Simulation summary

HSE run on diamond cubic Si (space group Fd-3m, no. 227), hydrogen-sulfur pair (H_i–S_Si), minimum-energy configuration at every charge state finished: Fermi level above E_V at which the stable charge state changes between +1 and 0, for a hydrostatic volume change of -1.5% = 1.087 eV, Fermi level above E_V at which the stable charge state changes between +1 and 0, for a hydrostatic volume change of +1.5% = 1.106 eV, CTL (+1/0) from the valence band edge at -1% strain, [110] uniaxial loading, most favourable orientation = 1.020 eV
HSE run on rock-salt MgO, titanium-fluorine pair (TiMg–FO), minimum-energy configuration at every charge state (remark: the supercell may bias an open shell's anisotropy; not checked against measurements) finished: Fermi level above E_V at which the stable charge state changes between +1 and 0, for a hydrostatic volume change of -1.5% = 6.266 eV, Fermi level above E_V at which the stable charge state changes between +1 and 0, for a hydrostatic volume change of +1.5% = 6.188 eV, charge transition level ε(+1/0) relative to the VBM at -2% biaxial strain in the (001) plane, most favorable defect orientation = 6.208 eV, charge transition level ε(+1/0) relative to the VBM at +2% biaxial strain in the (001) plane, most favorable defect orientation = 6.022 eV, CTL (+1/0) from the valence band edge at -1% strain, [110] uniaxial loading, most favourable orientation = 6.185 eV, CTL (+1/0) from the valence band edge at +1% strain, [110] uniaxial loading, most favourable orientation = 6.135 eV
HSE run on 4H-SiC, vacancy-sulfur pair (VSi–SC), minimum-energy configuration at every charge state (remark: the spin is unsure; its two charges lie on unlike sites or axes; not checked against measurements) finished: Fermi level above E_V at which the stable charge state changes between +1 and 0, for a hydrostatic volume change of -1.5% = 1.322 eV, Fermi level above E_V at which the stable charge state changes between +1 and 0, for a hydrostatic volume change of +1.5% = 1.356 eV, defect level E(+1/0) − E_v, (001) biaxial strain of -2% = 1.267 eV, defect level E(+1/0) − E_v, (001) biaxial strain of +2% = 1.187 eV, CTL (+1/0) from the valence band edge at -1% strain, [100] uniaxial loading, most favourable orientation = 1.290 eV, CTL (+1/0) from the valence band edge at +1% strain, [100] uniaxial loading, most favourable orientation = 1.321 eV
HSE run on m-HfO2, hydrogen-yttrium pair (H_i–Y_Hf), minimum-energy configuration at every charge state (remark: the pair may not be bound; not checked against measurements) finished: Fermi level above E_V at which the stable charge state changes between 0 and -2, for a hydrostatic volume change of -1.5% = 4.340 eV, Fermi level above E_V at which the stable charge state changes between 0 and -2, for a hydrostatic volume change of +1.5% = 4.281 eV, defect level E(0/-2) − E_v, (001) biaxial strain of -2% = 4.362 eV, defect level E(0/-2) − E_v, (001) biaxial strain of +2% = 4.257 eV, CTL (0/-2) referenced to the valence band edge at -1% strain, uniaxial loading along [100] = 4.341 eV, CTL (0/-2) referenced to the valence band edge at +1% strain, uniaxial loading along [100] = 4.257 eV
HSE run on alpha-Al2O3, zinc-carbon pair (ZnAl–CO), minimum-energy configuration at every charge state (remark: the supercell may bias an open shell's anisotropy; not checked against measurements) finished: Fermi level above E_V at which the stable charge state changes between +2 and +1, for a hydrostatic volume change of -1.5% = 2.980 eV, Fermi level above E_V at which the stable charge state changes between +2 and +1, for a hydrostatic volume change of +1.5% = 3.080 eV, defect level E(+2/+1) − E_v, (001) biaxial strain of -2% = 2.965 eV, defect level E(+2/+1) − E_v, (001) biaxial strain of +2% = 2.920 eV, CTL (+2/+1) from the valence band edge at -1% strain, [100] uniaxial loading, most favourable orientation = 3.025 eV, CTL (+2/+1) from the valence band edge at +1% strain, [100] uniaxial loading, most favourable orientation = 2.980 eV
HSE run on C (space group Fd-3m), Mg on C's site next to Sn on C's site, in its lowest form at each charge finished: Fermi level above E_V at which the stable charge state changes between 0 and -1, for a hydrostatic volume change of -1.5% = 4.930 eV, Fermi level above E_V at which the stable charge state changes between 0 and -1, for a hydrostatic volume change of +1.5% = 4.790 eV, charge transition level ε(0/-1) relative to the VBM at -2% biaxial strain in the (001) plane, most favorable defect orientation = 4.772 eV, charge transition level ε(0/-1) relative to the VBM at +2% biaxial strain in the (001) plane, most favorable defect orientation = 4.291 eV, CTL (0/-1) from the valence band edge at -1% strain, [110] uniaxial loading, most favourable orientation = 4.746 eV, CTL (0/-1) from the valence band edge at +1% strain, [110] uniaxial loading, most favourable orientation = 4.580 eV
HSE run on zircon-type HfSiO4, titanium-lanthanum pair (TiHf–LaHf), minimum-energy configuration at every charge state (remark: the supercell may bias an open shell's anisotropy; not checked against measurements) finished: Fermi level above E_V at which the stable charge state changes between +1 and 0, for a hydrostatic volume change of -1.5% = 0.276 eV, Fermi level above E_V at which the stable charge state changes between +1 and 0, for a hydrostatic volume change of +1.5% = 0.307 eV, defect level E(+1/0) − E_v, (001) biaxial strain of -2% = 0.360 eV, defect level E(+1/0) − E_v, (001) biaxial strain of +2% = 0.222 eV, CTL (+1/0) from the valence band edge at -1% strain, [100] uniaxial loading, most favourable orientation = 0.288 eV, CTL (+1/0) from the valence band edge at +1% strain, [100] uniaxial loading, most favourable orientation = 0.258 eV